Calculated properties

Task: estimate the DFT (r2SCAN) result for Ca$_3$SiSe$_5$ (Pnma, orthorhombic).
Answer: ΔH$_f$ -1.63 eV per atom

Q: What does r2SCAN+rVV10 give for Bi$_2$Cu$_2$O$_5$ (C2/m, monoclinic)?
A: The ΔH$_f$ is -1.00 eV per atom.

Q: What does DFT (r2SCAN) give for Cu$_3$ZrO$_4$ (Pm$\bar{3}$m, cubic)?
A: The ΔH$_f$ is -1.43 eV per atom.

Q: What does r2SCAN+rVV10 give for GeSi2Se6 (C2/c)?
A: The ΔH$_f$ is -0.43 eV per atom.

Task: estimate the DFT (r2SCAN) result for LiAu6Sn9 (P3m1).
Answer: ΔH$_f$ -0.15 eV per atom

Q: What does DFT (r2SCAN) give for BaCoTe3 (P21/c)?
A: The ΔH$_f$ is -0.87 eV per atom.

Q: What does DFT (r2SCAN) give for TaFeB (P-62m)?
A: The ΔH$_f$ is -0.56 eV per atom.

Q: What does r2SCAN+rVV10 give for P$_2$S$_5$ (P31m, trigonal)?
A: The ΔH$_f$ is -0.15 eV per atom.
When P4S10 (P-1) is measured, the formation enthalpy is -364 kJ/mol, or -0.269 eV/atom (298 K).

Q: What does r2SCAN+rVV10 give for RhSbTeO6 (P21)?
A: The ΔH$_f$ is -1.26 eV per atom.

Task: estimate the DFT (r2SCAN) result for TiWO$_4$ (P2$_1$, monoclinic).
Answer: ΔH$_f$ -2.62 eV per atom

Q: What does r2SCAN+rVV10 give for WAl$_2$As$_4$ (Pmn2$_1$, orthorhombic)?
A: The ΔH$_f$ is -0.29 eV per atom.

Task: estimate the DFT (r2SCAN) result for La$_3$ZrN$_4$ (I4$_1$/acd, tetragonal).
Answer: ΔH$_f$ -1.62 eV per atom

Q: What does DFT (r2SCAN) give for ZnBeWMoN$_4$ (Pm, monoclinic)?
A: The ΔH$_f$ is -0.66 eV per atom.

Q: What does r2SCAN+rVV10 give for Ti$_3$Ni$_4$As$_4$ (Pm, monoclinic)?
A: The ΔH$_f$ is -0.77 eV per atom.

Task: estimate the r2SCAN+rVV10 result for RhGa3P2 (P63/mmc).
Answer: ΔH$_f$ -0.22 eV per atom

Q: What does hybrid DFT (HSE06) give for La2CuTi2O8 (Pc)?
A: The ΔH$_f$ is -2.92 eV per atom.

Q: What does hybrid DFT (HSE06) give for LaMoO3 (Pnma)?
A: The ΔH$_f$ is -2.67 eV per atom.

Task: estimate the DFT (r2SCAN) result for Sc$_2$Zr$_2$O$_7$ (Amm2, orthorhombic).
Answer: ΔH$_f$ -3.70 eV per atom

Task: estimate the hybrid DFT (HSE06) result for Bi$_3$ScMo$_2$O$_{12}$ (C2/c, monoclinic).
Answer: ΔH$_f$ -1.92 eV per atom

Task: estimate the DFT (r2SCAN) result for Ta3O4N (P-1).
Answer: ΔH$_f$ -2.44 eV per atom

Q: What does r2SCAN+rVV10 give for MnGeS$_3$ (C2/c, monoclinic)?
A: The ΔH$_f$ is -0.64 eV per atom.

Q: What does DFT (r2SCAN) give for ZnGa$_2$TiO$_6$ (R3, rhombohedral)?
A: The ΔH$_f$ is -2.33 eV per atom.

Q: What does DFT (r2SCAN) give for VAu$_2$N (C2/m, monoclinic)?
A: The ΔH$_f$ is -0.60 eV per atom.

Q: What does DFT (r2SCAN) give for GaNbWO$_6$ (P$\bar{1}$, triclinic)?
A: The ΔH$_f$ is -2.38 eV per atom.

Q: What does r2SCAN+rVV10 give for Ca$_2$YP (P4/nmm, tetragonal)?
A: The ΔH$_f$ is -0.90 eV per atom.

Q: What does DFT (r2SCAN) give for Ni$_3$Sn (I4/mmm, tetragonal)?
A: The ΔH$_f$ is -0.11 eV per atom.
Measurements on Ni3Sn (LT, P63/mmc) find a formation enthalpy of -93.8 kJ/mol, or -0.243 eV/atom (298 K).

Task: estimate the r2SCAN+rVV10 result for SiAs$_4$Te$_7$ (P$\bar{3}$m1, trigonal).
Answer: ΔH$_f$ 0.04 eV per atom

Q: What does DFT (r2SCAN) give for UNb$_3$ (R$\bar{3}$m, rhombohedral)?
A: The ΔH$_f$ is 0.00 eV per atom.

Task: estimate the r2SCAN+U result for TiSi2O5 (P1).
Answer: ΔH$_f$ -2.98 eV per atom

Q: What does r2SCAN+rVV10 give for NbTeF2 (C2/m)?
A: The ΔH$_f$ is -2.08 eV per atom.

Q: What does r2SCAN+rVV10 give for Sc$_2$WTe$_5$ (C2/m, monoclinic)?
A: The ΔH$_f$ is -0.82 eV per atom.

Task: estimate the r2SCAN+rVV10 result for CSb$_3$ (P321, trigonal).
Answer: ΔH$_f$ 0.02 eV per atom